Calculated properties

GaLuB₄ (No. 65) was studied in SevenNet-l3i5 (machine-learned potential), where its isotropic shear modulus μ (Hill approximation) equals 83.72 GPa, its aggregate Young's modulus Y (VRH) equals 217.6 GPa, its maximum zone-centre phonon frequency ω_max of the modelled cell equals 1001 cm⁻¹, its ν (Hill average) equals 0.300, its speed of sound (longitudinal, polycrystalline) equals 6.103 km/s and its transverse elastic wave velocity in the polycrystal equals 3.263 km/s. ordered Si₃.₅Ge₁.₅C₂ (No. 44) was studied in PET-OMAD-S (machine-learned potential), where its isotropic shear modulus μ (Hill approximation) equals 81.74 GPa, its aggregate Young's modulus Y (VRH) equals 203.5 GPa, its ν (Hill average) equals 0.245 and its calculated Vickers hardness (empirical relation) equals 12.34 GPa. Within DFT (PBEsol), GaInSc₂O₆ (No. 146) is found to have an isotropic shear modulus μ (Hill approximation) of 74.15 GPa, an aggregate Young's modulus Y (VRH) of 196.3 GPa, a maximum zone-centre phonon frequency ω_max of the modelled cell of 634.0 cm⁻¹, a mixing energy relative to ScInO₃ and ScGaO₃ in the R3c structure of 10.69 meV per atom, a ν (Hill average) of 0.324 and a speed of sound (longitudinal, polycrystalline) of 7.258 km/s. InAl₃P₂AsSb (No. 25) was studied in PET-MAD-S 1.6+D3(BJ) (machine-learned potential), where its isotropic shear modulus μ (Hill approximation) equals 34.74 GPa, its aggregate Young's modulus Y (VRH) equals 88.69 GPa, its maximum zone-centre phonon frequency ω_max of the modelled cell equals 401.8 cm⁻¹, its mixing energy relative to In₄P₂AsSb and Al₄P₂AsSb in the Pmm2 structure equals 10.05 meV per atom, its ν (Hill average) equals 0.277 and its calculated Vickers hardness (empirical relation) equals 5.245 GPa. Within PET-MAD-S 1.6 (machine-learned potential), RuWO₄ (No. 65) is found to have an isotropic shear modulus μ (Hill approximation) of 96.12 GPa and an aggregate Young's modulus Y (VRH) of 253.6 GPa. NbTiGeSi₃ (No. 5) was studied in SevenNet-l3i5 (machine-learned potential), where its isotropic shear modulus μ (Hill approximation) equals 74.10 GPa, its aggregate Young's modulus Y (VRH) equals 189.8 GPa, its ν (Hill average) equals 0.281, its speed of sound (longitudinal, polycrystalline) equals 6.628 km/s, its transverse elastic wave velocity in the polycrystal equals 3.659 km/s and its Debye temperature Θ_D from the average sound velocity equals 493.5 K. Within MACE-MPA-0 (machine-learned potential), Y2Sc2AlN5 (Cm) is found to have an isotropic shear modulus μ (Hill approximation) of 92.11 GPa, an aggregate Young's modulus Y (VRH) of 231.7 GPa and a ν (Hill average) of 0.258. MgCaC₄ (No. 8) was studied in DFT (PBE), where its isotropic shear modulus μ (Hill approximation) equals 16.30 GPa and its aggregate Young's modulus Y (VRH) equals 44.61 GPa. In experiments on AlScO3 (perovskite, Pnma), the shear modulus is 140 GPa (isotropic aggregate). AlScO₃ (No. 155) was studied in SevenNet-l3i5 (machine-learned potential), where its isotropic shear modulus μ (Hill approximation) equals 95.91 GPa, its aggregate Young's modulus Y (VRH) equals 247.4 GPa, its elastic stiffness constant C11 equals 352.6 GPa, its elastic stiffness constant C12 equals 154.4 GPa, its elastic stiffness constant C13 equals 117.0 GPa and its elastic stiffness constant C33 equals 295.5 GPa. NbTi₃CN₃ (No. 160) was studied in PET-OMat-S (machine-learned potential), where its isotropic shear modulus μ (Hill approximation) equals 152.5 GPa, its aggregate Young's modulus Y (VRH) equals 384.8 GPa, its elastic stiffness constant C11 equals 469.3 GPa, its elastic stiffness constant C12 equals 162.9 GPa, its elastic stiffness constant C13 equals 176.8 GPa and its elastic stiffness constant C33 equals 446.8 GPa. Within GFN1-xTB (tight binding), Sn₂SiGe₃ (No. 36) is found to have an isotropic shear modulus μ (Hill approximation) of 26.97 GPa, an aggregate Young's modulus Y (VRH) of 71.77 GPa, a maximum zone-centre phonon frequency ω_max of the modelled cell of 352.5 cm⁻¹, a mixing energy relative to SiGe and SnGe in the P63mc structure of -44.95 meV per atom, a ν (Hill average) of 0.331 and a calculated Vickers hardness (empirical relation) of 4.072 GPa. Within DFT (PBEsol), LaYSiGeO₇ (No. 1) is found to have an isotropic shear modulus μ (Hill approximation) of 40.10 GPa, an aggregate Young's modulus Y (VRH) of 108.0 GPa, a maximum zone-centre phonon frequency ω_max of the modelled cell of 912.9 cm⁻¹ and a mixing energy relative to YLaSi₂O₇ and YLaGe₂O₇ in the C2 structure of 5.434 meV per atom.